Calculated properties

Task: estimate the r2SCAN+rVV10 result for polar orthorhombic (Pca21) HfO2 with Gd on 12.5% of the cation sites and compensating vacancies on 3.12% of the O sites ((001) film at 0% biaxial strain, one quasi-random Hf28Gd4O62 cell, uniform polarization reversal through the tetragonal structure).
Answer: average relative displacement of anions and cations on polarization reversal 0.409 Å and average effective charge carried by an anion during switching -1.98 e

Q: What does r2SCAN+rVV10 give for cation-codoped polar orthorhombic ZrO2 containing Al (6.25% of cation sites) and W (3.12% of cation sites) (stress-free, one quasi-random Zr29Al2WO64 cell, uniform polarization reversal with the polar and spacer layers swapping roles)?
A: The average relative displacement of anions and cations on polarization reversal is 0.435 Å and the average effective charge carried by an anion during switching is -1.94 e.

Q: What does r2SCAN+rVV10 give for wurtzite AlN with Ca on 16.7% of the cation sites and Si on 16.7% of the cation sites ((0001) film at +2% biaxial strain, one quasi-random Al32Ca8Si8N48 cell, uniform polarization reversal through the layered hexagonal structure)?
A: The average relative displacement of anions and cations on polarization reversal is 1.105 Å and the average effective charge carried by an anion during switching is -3.06 e.

Q: What does r2SCAN+rVV10 give for ZrO2:Ti (Pca2₁, Ti on 12.5% of cation sites) ((001) film at +2% biaxial strain, one quasi-random Zr28Ti4O64 cell, uniform polarization reversal with the polar and spacer layers swapping roles)?
A: The average relative displacement of anions and cations on polarization reversal is 0.391 Å and the average effective charge carried by an anion during switching is -1.87 e.